Simulation summary

α-pentalithium aluminate, native O interstitial (Oᵢ), in the growth that favours it most
functional: r2SCAN with HSE06 band edges
E_form at the VBM (q = +1): 1.16 eV
E_form at the VBM (q = 0): 1.98 eV
E_form at the VBM (q = -1): 5.73 eV
E_form at the VBM (q = -2): 9.82 eV

BiSiSe₃ in #148, Bi vacancy defect (VBi), in the growth that favours it most
functional: r2SCAN+rVV10 with HSE06 band edges
remark: further charges may be stable
E_form at the VBM (q = -3): 2.68 eV